[the learned potential PET-MAD, at its own relaxed structure and not DFT's] trigonal Hf2Ga2N (P321, trigonal): mean atomic volume of the MLFF-optimized structure = 15.08 Å³ per atom, MLIP formation energy (MLIP-relaxed structures) = -0.919 eV atom⁻¹, formation energy with respect to competing phases, with relaxations and energies from the same ML interatomic potential = 131 meV per atom
[r2SCAN meta-GGA] tetragonal Cs2AuSn (I-42m, tetragonal): average volume per atom = 52.2 Å³ per atom
[r2SCAN meta-GGA] tetragonal LaYRhAl4Si2 (I4mm, tetragonal): formation energy = -0.76 eV atom⁻¹
[r2SCAN meta-GGA] MoCoB (Pnma): G = 195 GPa, elastic modulus (E) = 489 GPa